First-principles data

rev-vdW-DF2 gives the band of the scissor of OH2 bonded to Y (one mode per cell) at the reacting site after the step Y-O-H* + HfCl4 → Y-O-HfCl3* + HCl (earlier: YCp3 binds at O-H and loses Cp as CpH, then H2O replaces the grafted group's Cp with OH, releasing CpH (twice)) on (101) surface of α-cristobalite SiO2 with 4.9 Q³ silanols/nm² (1.6 nm² cell) (remark: not checked against measurements; one OH had gained or lost an atom beforehand, which the equation doesn't show; the product may have lower forms) an IIR per cell (E ⊥ surface) of 18 km/mol.
DFT-PBEsol gives the band of the bend of CH bonded to two C (the 5th highest in wavenumber of 9 such; 2 modes per cell) at the reacting site after the step Si-H* + SiPh(OMe)3 → Si-SiPh(OMe)2* + MeOH on H–Si(100)(2×1) with one Si–H bond per dimer atom (1.2 nm² cell) (remark: not checked against measurements; the product may have lower forms; rough, from few k-points) an infrared band strength per cell, summed over the two in-plane axes of 0.1 km/mol.
r2SCAN+rVV10 gives the band of the O-H stretch of hydrogen-bonded OH bonded to Hf (one mode per cell) at the reacting site after the step O-H* + O-Hf(OH)3* → (O)2Hf(OH)2* + H2O (earlier: HfCl4 binds at O-H and loses Cl as HCl, then H2O replaces the grafted group's Cl with OH, releasing HCl (three times)) on hydroxylated α-Al2O3(0001), with 15.3 bridging OH per nm² (1.4 nm² cell) (remark: not checked against measurements; the product may have lower forms) an IIR per cell (E ⊥ surface) of 17 km/mol.
DFT-PBEsol gives the band of the symmetric C-H stretch of CH3 bonded to C (one mode per cell) at the reacting site before the step O-H* + O-ZnEt* → (O)2Zn* + C2H6 (earlier: ZnEt2 binds at O-H and loses Et as C2H6) on a-InGaZnO4 surface at a coverage of 6.9 OH/nm² (1.2 nm² cell) (remark: not checked against measurements; one small patch, and a learned potential made the glass) an IIR per cell (E ⊥ surface) of 7.3 km/mol.